DFT results

With HSEsol, we obtain for tetragonal Rb2CsPO4 [I-42m] a V/N of 20.0 Å³/atom. Calculations on rhombohedral MoCs3O3H3 [R3] (uniaxial strain ε = -1% along [1-100]) with MACE-MPA-0 (machine-learned potential) yield a V/N of 21.3 Å³/atom.